Computed values

formula	space group	system	lab value	method	remark	result
NbNiSi	P4/nmm	(100) face, 8.8 Å film	-	DFT-LDA	-	density of states within about 0.2 eV of the Fermi level 0.949 states/eV per atom
MgZn3S2Se2	P3m1	Te substituting for S (site 2 of 4), 1 in 12	-	DSH	-	theoretical widest gap near the Fermi level 3.159 eV; theoretical gap between filled and empty levels 3.159 eV
Hg2As3Br	C2/c	(110) surface, 12.1 Å film	-	DFT (PBEsol)	-	ionization potential 5.56 eV
Mg2VNi9	P4/mmm	-	-	DFT (r2SCAN)	-	largest spin moment on one atom 0.568 μB
CrFe4Rh	F-43m	neutral Rh on the Cr site, 24-atom cell, from the pure elements	-	DFT (r2SCAN)	doubtful	defect formation energy -1.37 eV
palladium monosulfide	P6_3/mmc	(11-20) face, 5.4 Å film	PdS (P42/m): band gap = 1.6 eV (approximate, n-type)	DFT (PBEsol)	-	theoretical band gap 0.00 eV
Sr2Pd2Ga	-	(100)-oriented slab, about 10 Å thick (on the ordered crystal's own axes), with Eu for the outermost Sr	-	DFT (PBEsol)	-	mean distance to the nearest neighbour 2.710 Å; height between the outermost atoms 7.965 Å; distance from a replaced site to the nearest atom of the rest of the film 3.026 Å
Na2ScSbTe4	P2/m	Pb substituting for Sb, 1 in 4	-	DFT (r2SCAN)	-	lattice constant a 7.573 Å; lattice constant b 4.315 Å; lattice constant c 7.901 Å; mean distance from the doped site to its 6 nearest neighbours 3.178 Å; change in volume per atom 0.558 %
CaPtSn	P-62m	(10-10) surface, 19.1 Å film	-	AM05	-	density of states within about 0.2 eV of the Fermi level 0.458 states/eV per atom
Ti3Pt2NiSi3	Imm2	(100) face, 8.1 Å film	-	DFT (r2SCAN)	-	surface energy 2.33 J/m²
Ti4Ru5Sn	P4/mmm	(110) surface, 6.5 Å film	-	hybrid DFT (HSE06)	-	work function 4.65 eV
ordered Ba0.5Sr1.5Cu	C2/m	(110) face, 8.3 Å film	-	vdW-DF2	-	density of states within about 0.2 eV of the Fermi level 0.895 states/eV per atom
CdZn3S3Se	Amm2	-	-	RS-DDH	-	theoretical widest gap near the Fermi level 2.334 eV; theoretical gap between filled and empty levels 2.334 eV
Hf4NbN4	I4/m	neutral Hf on the Nb site, 36-atom cell	-	DFT (r2SCAN)	-	mean outward shift of the defect site's first shell of neighbours -0.015 Å; largest shift of a host atom 0.029 Å
Sc4Sb3Te	Cmmm	neutral B interstitial defect, 32-atom cell, from the pure elements	-	PET-MAD-S 1.6 (machine-learned potential)	-	defect formation energy 2.31 eV
IrGa2	P-62m	(10-10) surface, 6.1 Å film	-	DFT (PBEsol)	-	work function 4.81 eV
CuHgCo2S4	P2/m	-	-	DFT (r2SCAN)	-	density of states within about 0.4 eV of the Fermi level 0.406 states/eV per atom; energy of mixing from HgCoS2 and CuCoS2 in the R-3m structure 28.54 meV/atom
Ru2CuAl6	C2/m	(100) face, 8.4 Å film	-	DFT (PBEsol)	-	density of states within about 0.2 eV of the Fermi level 0.367 states/eV per atom
Mg3AuZn2	P4/mmm	(110) surface, 7.0 Å film	-	WC	doubtful	density of states within about 0.2 eV of the Fermi level 0.403 states/eV per atom
ZrPt2S2Te4	P3m1	Se substituting for S (site 2 of 2), 1 in 8	-	rev-vdW-DF2	-	density of states within about 0.4 eV of the Fermi level 0.432 states/eV per atom
LaIr	P6_3/mmc	Sr replacing La, 1 in 16	-	DFT (r2SCAN)	-	substitution energy 1.51 eV
RhCo2	P4/nmm	-	-	SevenNet-l3i5 (machine-learned potential)	-	volume 11.9 Å³ per atom
Ta3W3Mo	R3m	Re replacing Mo, 1 in 4	-	DFT (PBEsol)	-	density of states within about 0.4 eV of the Fermi level 0.546 states/eV per atom
HfTi4NbN6	P3m1	neutral Hf on the Ti site (site 1 of 4), 48-atom cell, from the pure elements	-	hybrid DFT (HSE06)	doubtful: it includes the strain energy of another functional's geometry	defect formation energy 0.21 eV
Ba2SrIn	I-4	-	-	rev-vdW-DF2	doubtful: it includes the strain energy of another functional's geometry	energy of formation -0.24 eV per atom
Zr2SnPtS8	P-3m1	vanadium replacing Pt, 1 in 4	-	SevenNet-l3i5 (machine-learned potential)	doubtful: it includes the strain energy of another functional's geometry	substitution energy -0.87 eV
Hf2Se3	C2/c	-	-	v2-sregTM	-	density of states within about 0.2 eV of the Fermi level 0.446 states/eV per atom
Cu2GaAlO4	Imm2	-	-	DFT (r2SCAN)	-	lattice constant a 2.904 Å; lattice constant b 22.72 Å; lattice constant c 5.043 Å
HfZr2TiSe8	C2/m	-	-	HSE06+D3	-	volume 25.7 Å³ per atom
ordered Ta0.2Nb0.8Mo	P4/mmm	(110) face, 9.0 Å film	-	DFT (PBEsol)	-	theoretical band gap 0.00 eV
Sr16Cu15Pd	P-6m2	-	-	rev-vdW-DF2	-	density of states within about 0.4 eV of the Fermi level 0.581 states/eV per atom
Cu3Al	P6_3/mmc	(10-10) face, 8.9 Å film	-	HSE12s	-	density of states within about 0.2 eV of the Fermi level 0.225 states/eV per atom